First-principles data

formula	symmetry	system	functional	remark	result
clean, 2×1-reconstructed (001) face of silicon	-	band of the symmetric Si-H stretch of SiH3 bonded to Si (one mode per cell) at the reacting site after the step SiH4(g) → SiH3* + H* (at the two atoms of one dimer (bare Si and bare Si)), A_cell = 2.4 nm²	DFT (PBEsol)	not checked against measurements; the product may have lower forms; rough, from few k-points	IIR per cell (in-plane, x + y) 48 km/mol
the reaction N2H4* → NH2NH* + H* on Mo(110) precovered with 1.7 (CH3)3CN per nm²	-	1.75 nm² cell	r2SCAN+rVV10//rev-vdW-DF2	not checked against measurements	surface reaction energy ΔE, each adsorbate in its own cell -1.45 eV
Mg in place of one Ir atom in the top plane of the Ir(111) surface	-	-	BEEF-vdW on rescaled rev-vdW-DF2 geometries	the same calculation in rev-vdW-DF2 missed its lab check on pure metals	reaction energy ΔE for host + Mg(s) → Mg-substituted host + Ir(s) -1.36 eV; E_seg (vs. equivalent site 4.4 Å deep, negative when this site is preferred) -0.88 eV
4H-SiC	P6_3mc, no. 186	O–vacancy defect pair (O_C–V_Si), 4H host, C-sublattice h site and Si-sublattice k site, +1 charge state, spin-3/2, near-Cs symmetry	r2SCAN on HSE06 geometries	such values missed their lab check; a state with opposed spins is lower; not HSE06's ground state; not corrected for spin contamination; values under 150 MHz may be the supercell's	spin-spin contribution to the zero-field splitting D 1423 MHz; absolute value of the rhombic ZFS parameter E (spin-spin part) 3 MHz
gas-phase reaction Ti(iPr)(NMe2)3 → TiH(NMe2)3 + propene	-	-	r2SCAN-D4//PBE0-D3(BJ)	not checked against measurements	molar enthalpy of reaction, Δ_rH_m, at 298 K 106.4 kJ mol⁻¹
gas-phase DEA reaction GeHFCl2 + e⁻ → GeFCl2 + H⁻	-	-	r2SCAN-D4//ωB97X-D3(BJ)	not checked against measurements	thermodynamic threshold (T = 0 K) 2.57 eV
wurtzite-type GaN with iron substituted on 8.33% of the cation sites	-	fully relaxed, single Ga44Fe4N48 SQS	HSE06 hybrid DFT	the same calculation in r2SCAN+rVV10 missed its lab check	ε∞,⊥ 5.31; ε∞,∥ 5.45
gas-phase reaction Ta(OMe)5 + NH3 → Ta(NH2)(OMe)4 + MeOH	-	-	CCSD(T)//PBE0-D3(BJ)	not checked against measurements	molar enthalpy of reaction, Δ_rH_m, at 298 K 48.6 kJ mol⁻¹
α-Al2O3	R-3c, no. 167	Co in an interstitial position (Co_i), lowest-energy structure on the migration pathway	HSE06 hybrid DFT	the supercell may bias an open shell's anisotropy; not checked against measurements	lowest eigenvalue of the elastic dipole tensor in charge state +1, with the Fermi level at the VBM (positive for lattice expansion) 10.8 eV; P2 (principal elastic dipole components ordered P1 ≤ P2 ≤ P3, positive = expansive), q = +1, EF = E_VBM 10.8 eV; maximum eigenvalue of the elastic dipole tensor Pij for q = +1 and EF = E_VBM (positive = expansive) 26.4 eV
In-Ga-Zn oxide (amorphous, 3:2:1 metal atomic ratio)	-	O atom (neighbours Ga at 1.83 Å (which has 2 O), Ga at 1.87 Å (4 O), Ga at 1.90 Å (5 O); 2.84 Å from the defect) at an O vacancy holding one H (charge 0; as H on metal; the missing O was bonded to 2 In and 1 Ga; nearest metals Ga at 1.9 Å, In at 2.0 Å, In at 2.3 Å, Ga at 3.3 Å and Zn at 3.4 Å)	r2SCAN meta-GGA	a learned potential made the glass; it may ionize in a larger cell; this form is never the stable one in HSE06	s contribution to the local spin moment in the PAW sphere 0.007 electrons; p contribution to the atom's net spin in its projector augmented-wave (PAW) sphere 0.061 electrons
hexafluorobutadiene adsorbed on hydroxylated rutile SnO2(110), with 4.7 terminal OH and 4.7 bridging OH per nm²	-	intact molecule, surface coverage 0.78 nm^-2	RPBE-D3//r2SCAN+rVV10	not checked against measurements; electrons probably enter the slab's conduction band, so it's sensitive to the cell and method; a lower structure may have been missed; depends on the slab's thickness; a bond of the surface opens	adsorption energy (negative if bound) -0.63 eV
Ni(NH2) + Br⁺ dissociation channel of isolated NiBr(NH2)⁺	-	-	ωB97M-V//ωB97X-D3(BJ)	not checked against measurements; a ground state's spin is unsure; spin-contaminated	dissociation energy (T = 0 K) 5.88 eV